formula & symmetry & case & theory & remark & formation enthalpy [eV per atom] & experiment \\
\hline
NbWSn2S8 & Pmm2 & - & PBE+D3(BJ) & - & -0.51 & - \\
Ta2NbC3 & C2/m & - & SevenNet-l3i5 (machine-learned potential) & - & -0.60 & - \\
CdZnSn2O6 & R3 & - & DFT-PBE & doubtful: it includes the strain energy of another functional's geometry & -1.41 & - \\
Hg3SeTe2 & P3m1 & - & DFT (LDA) & - & -0.15 & - \\
MgMn3S4 & P-4m2 & - & DFT-PBEsol & - & -0.76 & - \\
defect chalcopyrite zinc thiogallate & I-4 & - & rev-vdW-DF2 & - & -0.84 & - \\
Al2SbBr & Cm & - & PBE+D3(BJ) & - & -0.17 & - \\
MgZn7S8 & Pm & - & DFT-PBE & doubtful: it includes the strain energy of another functional's geometry & -0.89 & - \\
MgLu2S4 & Fd-3m & started as I41/amd & DFT-PBEsol & - & -1.93 & - \\
AuMn2TiO4 & Pmmm & - & DFT-PBE & doubtful: it includes the strain energy of another functional's geometry & -1.28 & - \\
WVS2Te2 & P3m1 & - & PBE+D3(BJ) & - & -0.56 & - \\
Sn2Zn2S3Se & P3m1 & - & DFT-PBEsol & - & -0.46 & - \\
CsYO2 & P4mm & - & DFT (LDA) & - & -2.49 & - \\
nickel antimonide & P63/mmc & starting prototype: wurtzite & DFT-PBE & - & 0.05 & NiSb (γ, P63/mmc): formation enthalpy -66.2 kJ/mol \\
Cu2SSe & R-3m & - & PET-OMat-S (machine-learned potential) & - & -0.07 & - \\
Cu2InAlO4 & Imm2 & - & SevenNet-l3i5+D3(BJ) (machine-learned potential) & - & -1.57 & - \\
LuYGa2O6 & P4/mmm & - & DFT-PBE & - & -2.35 & - \\
ScB3N4 & Imm2 & - & rev-vdW-DF2 & doubtful: it includes the strain energy of another functional's geometry & -0.53 & - \\
MgLaAlO4 & I4mm & - & SCAN & - & -2.78 & - \\
bismuth tantalate & Cmmm & - & DFT-PBEsol & - & -2.12 & - \\
InAlO3 & R3c & - & DFT-PBE & doubtful: it includes the strain energy of another functional's geometry & -2.20 & - \\
LaLuAl2O6 & R32 & - & SevenNet-l3i5+D3(BJ) (machine-learned potential) & - & -3.40 & - \\
Rb2AuGaF6 & Fm-3m & - & MS2 & doubtful: it includes the strain energy of another functional's geometry & -2.14 & - \\
Cd5SeTe4 & R3m & - & DFT-PBEsol & - & -0.40 & - \\